Calculated properties

According to r2SCAN+rVV10, Bi6La5Sr (#12) has an elastic constant C11 of 78.3 GPa, an elastic constant C12 of 27.7 GPa, an elastic constant C13 of 39.9 GPa, an elastic constant C22 of 78.4 GPa, an elastic constant C23 of 40.1 GPa and an elastic constant C33 of 66.1 GPa.
At the r2SCAN level, Pt8In2P (P4/mmm) shows an elastic constant C11 of 296 GPa, an elastic constant C12 of 209 GPa, an elastic constant C13 of 172 GPa, an elastic constant C33 of 314 GPa, an elastic constant C44 of 62.4 GPa and an elastic constant C66 of 115 GPa.
At the r2SCAN+rVV10 level, La3SiBr3 (#214) shows an elastic constant C11 of 94.2 GPa, an elastic constant C12 of 5.9 GPa and an elastic constant C44 of 10.3 GPa.
At the r2SCAN level, La5Mg8Sn8 (C2/m) shows an elastic constant C46 of 4.1 GPa.